| Compound | Symmetry | Functional | Remark | Enthalpy of formation [eV per atom] |
|---|---|---|---|---|
| Co3FeSc2 | P6_3/mmc, no. 194 | PET-OMat-S (machine-learned potential) | - | -0.3 |
| NbNiSn | F-43m, no. 216 | r2SCAN-L | doubtful: it includes the strain energy of another functional's geometry | -0.2 |
| AsBiLaNi2 | P4/nmm, no. 129 | SevenNet-l3i5 (machine-learned potential) | - | -0.6 |
| Co5Pd2 | C2/m | PET-OMat-S (machine-learned potential) | - | 0.0 |
| PtS4Se2Sn2 | Cm, no. 8 | rev-vdW-DF2 | - | -0.5 |
| BaCoSi | P4/nmm, no. 129 | GAM | doubtful: it includes the strain energy of another functional's geometry | -0.1 |
| TaNbS4 | I41md | PET-OMAD-S (machine-learned potential) | - | -1.0 |
| MoNb2TaW2 | Cmmm, no. 65 | DFT (PBEsol) | - | -0.1 |
| C5Sn3 | P-43m, no. 215 | MACE-MPA-0 (machine-learned potential) | - | 1.1 |
| NiPtRh6 | Cmmm, no. 65 | DFT (LDA) | doubtful: it includes the strain energy of another functional's geometry | 0.0 |
| CdMg2O3 | Cmc2_1, no. 36 | DFT (r2SCAN) | doubtful: it includes the strain energy of another functional's geometry | -2.3 |
| Pt5S4Se6 | P3m1 | optB88-vdW | - | -0.4 |